Simulation summary

At the PBEsol on r2SCAN+rVV10 geometries level, an unsupported w-GaN(0001) film (P6_3mc, 6 cation layers) (2×2 slab model with a 35 Å² cross section, F⁻/H⁺ added to the positive/negative side, 3 per side) (remark: not checked against measurements) shows an E_surf (mean of both faces, relative to the crystal and free HF at 0 K) of 0.2 J/m^2, an excess energy over bulk wurtzite (space group P63mc) and isolated HF at 0 K of 30.5 meV per cation and a reaction energy relative to the bare film per pair of charges added to the surfaces, with uptake of HF (negative if favorable) of -4.265 eV.

According to B2GP-PLYP-D3(BJ)//ωB97X-D3(BJ), the Br⁻ + InCl2⁺ ion-pair channel of gas-phase InCl2Br under electron impact (remark: not checked against measurements) has a 0 K thermochemical limit for the reaction of 8.05 eV.

According to r2SCAN-D4//ωB97X-D3(BJ), the gas-phase protolysis Ir(acac)(cod) + N2H4 → Ir(NH2NH)(cod) + Hacac (Hacac: acetylacetone (enol), acac: acetylacetonate, cod: 1,5-cyclooctadiene) (remark: the same calculation in ωB97M-V missed its lab check on transition metals' reaction enthalpies) has a 298 K reaction enthalpy of 102.2 kJ mol⁻¹.

According to HSE06 (partly with r2SCAN force constants) + T-matrix and Boltzmann transport, a substitutional Nb impurity at the In site in bixbyite In2O3 (#206) (1 × 10²⁰ cm⁻³ defects in the +2 charge state on C2 indium sites, excluding phonon scattering by free carriers) (remark: the same calculation in r2SCAN missed its lab check on dopants that give free carriers; the defect's scattering is probably a little low) has a reduction in lattice thermal conductivity at 300 K of 8.3 % and an additional thermal resistivity at 300 K of 7.1 m K/kW.

At the RPBE//r2SCAN+rVV10 level, the reaction O(surface) + 2 HCl(g) → 2 Cl(surface) + H2O(g) on rearranged bare β-Ga2O3(010) after 2-for-1 replacement of oxygen by chlorine (7.3 O replaced per nm²) (A = 1.37 nm² per surface cell) (remark: not checked against measurements; a rebuilt layer, which a real surface needn't reach) shows a cumulative average reaction energy up to this coverage, starting from zero of -0.92 eV and a ΔE_r averaged over the coverage interval starting at 5.1 nm⁻² and ending at this coverage of -0.45 eV.

At the ωB97X-D3(BJ) level, the transition state of the gas-phase ligand exchange Cu(dmap)2 + BH3 → CuH(dmap) + BH2OCH(CH2N(CH3)2)(CH3) (doublet path, step 1 of 2; dmap: 1-dimethylamino-2-propoxide) shows a r(Cu–N) of the scissile bond of 2.08 Å, a copper-nitrogen bond order from Mayer analysis for the bond that the reaction breaks of 0.68, a r(B–H) of the scissile bond of 1.29 Å, a boron-hydrogen bond order from Mayer analysis for the bond that the reaction breaks of 0.74, a Cu-H bond distance (bond that forms during the reaction) of 1.86 Å and a Cu-H Mayer bond order (bond formed by the reaction) of 0.28.

At the transition-state theory on rev-vdW-DF2//r2SCAN+rVV10 level, the reaction O-H* + AlMe3 → O-AlMe2* + CH4 (AlMe3 = trimethylaluminium) at a full inhibitor layer of (dimethylamino)trimethylsilane (bound by SiMe3(NMe2) + H* → SiC3H9* + C2H7N; 2.8 per nm²) on a-SiO2 with a surface OH coverage of 4.1 per nm² (1.45 nm² periodic slab, gas held at 10 Pa) (remark: not checked against measurements; one patch of a glass that a learned potential made; the slab has a lower form; with estimated vibrations) shows a log10 of the net turnover frequency in s⁻¹ at 150 °C, neglecting competing reactions of -12.2, a log10 of the net turnover frequency in s⁻¹ at 250 °C, neglecting competing reactions of -10.5 and a log10 of the net turnover frequency in s⁻¹ at 350 °C, neglecting competing reactions of -9.4.

According to DLPNO-CCSD(T)/CBS//B3LYP-D4 plus ωB97M-V/SMD solvation, the aqueous reaction CH3C(O)OOH + SiH2(OH)(SiH3) → CH3COOH + SiH2(OH)(OSiH3) (undissociated molecules at 1 mol/L in pure water, no explicit solvent) (remark: checked against only a few measurements) has a free-energy change ΔG from reactants to products at 25 °C of -547.4 kJ mol⁻¹.

According to r2SCAN+rVV10//rev-vdW-DF2, the reaction MoCl2* → MoCl* + Cl* on Mo/N-terminated β-Mo2N(001) (remark: this method puts whole depositions too far uphill) has a ΔE_rxn (species adsorbed separately) of 0.36 eV.

At the r2SCAN+rVV10 level, an O atom (bonded to C; one of 2 alike) of intact adsorbed CoCp(CO)2 on TiN(100) (clean surface) (surface coverage 0.86 nm⁻²) (remark: partly dissociated, with a bond stretched by over 18%) shows a r(O-C) of 1.17 Å and a z − z(top heavy atom of the adsorbate-free surface) of 2.9 Å.

At the HSE06 level, wurtzite AlN with 16.7% La on the cation sublattice (zero stress, one Al40La8N48 special quasirandom structure (SQS)) (remark: not checked against measurements) shows an a-axis length of 3.248 Å and a c lattice parameter of 5.183 Å.

At the r2SCAN+rVV10 level, Co_6/θ-TaN(0001) with 1 ML NH occupying the next N sites (most stable configuration found, no reaction with the surface) (remark: this method missed its lab check; rests on an intact structure that is metastable against reacting with the surface; the program warned about an electronic state; the slab's magnetism may be an artefact; an idealized termination) shows an E_b/n relative to isolated adatoms (positive = attractive) of -0.08 eV, a reaction energy for cluster(N) → cluster(N−1) + isolated adatom, all adsorbed of -0.04 eV, a cohesive energy per atom of the adsorbed cluster, including its bonding to the surface, vs. free atoms (positive = bound) of 2.87 eV, an energy cost of dividing into two surface-bound clusters with 4 and 2 atoms of 0.20 eV and an energy cost of dividing into two surface-bound clusters with 3 and 3 atoms of -1.75 eV.

According to optB88-vdW//rev-vdW-DF2, the fragmentation of a C6 chain adsorbed on Si-terminated CoSi2(111) into surface-bound CCCCC and adsorbed atomic carbon (chain-C6: a chain of bare carbon atoms) (remark: not checked against measurements; the surface itself rearranges) has a ΔE_rxn (species adsorbed separately) of 0.83 eV.

At the detailed balance with unit sticking on rev-vdW-DF2 level, SiCl3N(CH3)2/NiSi(111) with mixed Ni/Si termination (remark: this method missed its lab check on binding energies) shows a log10 k_des(200 °C) in s⁻¹ of 11.6, a log10 k_des(300 °C) in s⁻¹ of 12.7 and a log10 k_des(400 °C) in s⁻¹ of 13.5.

At the HSE06 on r2SCAN geometries level, an In atom (bonded to 4 O and 1 H; to 5 O without the defect; 2.41 Å from the defect) at an O vacancy holding one H (charge +1; as H on metal; the missing O was bonded to 3 In and 1 Zn; nearest metals Zn at 1.9 Å, In at 2.1 Å, In at 2.5 Å, In at 2.6 Å and Zn at 3.5 Å) in amorphous In-Ga-Zn-O (In:Ga:Zn = 2:1:1) (remark: such values missed their lab check, which had only other elements; a learned potential made the glass) shows a ¹¹⁵In NMR quadrupolar coupling parameter C_Q of 306 MHz.

At the LAK on r2SCAN geometries level, an In atom (neighbours O at 2.12, 2.17, 2.21, 2.28 and 2.39 Å; H at 1.95 Å; nearest metal Ga at 3.07 Å; 1.95 Å from the defect) at an O vacancy holding two H (charge +1; as two H on metals; the missing O was bonded to 1 In and 3 Zn; nearest metals Zn at 1.8 Å, In at 2.0 Å, Zn at 2.1 Å, Zn at 3.0 Å and Zn at 3.1 Å) in reduced-density amorphous InGaZnO4 (ρ = 4.75 g cm⁻³) (remark: a learned potential made the glass; the structure isn't a minimum in HSE06; the isotropic part lacks core polarization; this form is never the stable one in HSE06) shows an isotropic hyperfine constant A_iso of ¹¹⁵In of 180 MHz, a principal ¹¹⁵In hyperfine coupling constant of least magnitude of 167 MHz, a ¹¹⁵In hyperfine interaction along the principal axis of second-strongest coupling of 168 MHz and a ¹¹⁵In A-tensor principal value (largest by absolute value) of 205 MHz.

At the LAK on r2SCAN geometries level, an O atom (bonded to 2 Ga and 1 Zn; 2.62 Å from the defect) at an O vacancy holding one H (charge -1; as H on metal; the missing O was bonded to 2 Ga and 1 Zn; nearest metals Zn at 1.2 Å, Ga at 1.8 Å, Ga at 2.2 Å, Zn at 3.1 Å and Zn at 3.6 Å) in amorphous In-Ga-Zn-O (In:Ga:Zn = 1:3:2) (remark: such values missed their lab check; a learned potential made the glass; metals trap two of the electrons, and in HSE06 such forms are almost never as stable as charge +1; includes a lasting rearrangement of the glass) shows a ¹⁷O QCC (C_Q) of 3.03 MHz.

According to LDA, wurtzite ZnO with 8.33% Na and 8.33% In on the cation sublattice (zero stress, one Zn40Na4In4O48 special quasirandom structure (SQS)) (remark: not checked against measurements; the gap is narrow, which makes responses unsure) has a static dielectric constant in the c-plane, strain-clamped of 10.06 and a static dielectric tensor component ε_33 at fixed strain of 10.94.

At the LAK on r2SCAN geometries level, an O atom (bonded to 1 In and 3 Zn at 2.02 to 2.11 Å) in amorphous In-Ga-Zn-O (In:Ga:Zn = 1:1:4) (quenched, defect-free, sample ID 1) (remark: such values missed their lab check; a learned potential made the glass) shows a ¹⁷O QCC (C_Q) of -3.25 MHz.

According to scalar-relativistic LDA, an isolated system of one neutral neon atom and one neutral iodine atom (lowest potential curve found, separated-atom asymptote set to zero) (remark: not checked against measurements) has a pair potential V(r) at r = 0.2 Å of 9493.2 eV, a pair potential V(r) at r = 0.25 Å of 5845.3 eV, a pair potential V(r) at r = 0.3 Å of 3872.4 eV, a pair potential V(r) at r = 0.35 Å of 2701.4 eV, a pair potential V(r) at r = 0.4 Å of 1927.3 eV and a pair potential V(r) at r = 0.45 Å of 1391.4 eV.

According to harmonic transition-state theory on optB88-vdW//rev-vdW-DF2, Rh(CH3CH(CH2)CH3)* → Rh* + CH3CH(CH2)CH3* over the Al/Rh-terminated RhAl (110) surface (remark: the same calculation in rev-vdW-DF2 missed its lab check on barriers) has a log10 of the forward rate coefficient in s⁻¹ at 200 °C of 4.0, a log10 of the forward rate coefficient in s⁻¹ at 300 °C of 5.5, a log10 of the forward rate coefficient in s⁻¹ at 400 °C of 6.5 and a log₁₀(k_−1/s⁻¹), reverse step, per site with θ = 1 for each reacting adsorbate, T = 300 °C of 9.3.

At the r2SCAN level, a substitutional Li dopant in cubic diamond (C) (remark: the spin is unsure) shows a no. of unpaired e⁻ (charge +1) of 2, a no. of unpaired e⁻ (charge -2) of 1, a no. of unpaired e⁻ (charge -3) of 0.0, a μ_Li in the PAW sphere at defect charge state q = +1 of 0.27 μB and a μ_Li in the PAW sphere at defect charge state q = -2 of 0.08 μB.

According to rev-vdW-DF2, Si2Cl6 adsorbed on Si-terminated PtSi(011) (axes b < a < c) has a zero-point energy change on adsorption (ΔZPE) of 0.02 eV, a total net Bader charge summed over the adsorbate atoms of -0.06 e, an adsorption-induced work function change at a coverage of one adsorbate per 1.58 nm² of -0.11 eV and a top harmonic vibrational frequency of the adsorbed species of 590 cm^-1.

According to dielectric-dependent range-separated hybrid r2SCAN, Ga replacing one Sn atom in isolated 1L puckered SnS (remark: such values missed their lab check) has a charge-state transition level (1+/1-) referenced to the VBM of 1.67 eV, a charge-state transition level (1+/1-) under the CBM of 1.41 eV and a position of the +1/-1 defect transition level relative to E_vac of -4.00 eV.